Hg2Be3Se3Te2 in Cm, +1% uniaxial strain along [010] by PBEsol → theoretical direct band gap 0.609 eV
In3Al2PSb4 in C2, +1.5% biaxial strain in the (001) plane by mTASK → theoretical direct band gap 1.395 eV